DFT results

- a shorted capacitor of polar (Pca21) HfO2 (111) between Ru(0001) electrodes, 8 cation planes thick, hcp Ru strained to fit the film, abrupt single-domain model, polarization counted from cubic fluorite, planes counted from the interface that the polarization points away from: r2SCAN+rVV10 (remark: not checked against measurements) out-of-plane polar cation-anion offset in cation plane 7 0.17 Å, out-of-plane polar cation-anion offset in cation plane 8 0.22 Å